Calculated properties

Task: estimate the HSE06+BSE result for Zn₂MgCl₆ in C2/m (on the lattice of MgMn2Cl6).
Answer: binding energy E_bind of the lowest momentum-direct exciton 1.299 eV, lowest dipole-allowed exciton energy 5.062 eV and index of refraction at 589 nm (excitons included) 1.916

Q: What does HSE06+BSE give for SiO₂ (silicon(IV) oxide) in Ama2?
A: The binding energy E_bind of the lowest momentum-direct exciton is 1.481 eV, the reflectance at 589 nm is 4.206 % and the refractive index n (λ = 589 nm) is 1.516.
In the lab, SiO2 (quartz, P3121) shows a refractive index of 1.544 (at 589 nm, birefringent). In the lab, SiO2 (α-quartz, P3121) shows an exciton binding energy of 0.6 eV (single crystal, approximate, absorption edge minus first exciton peak).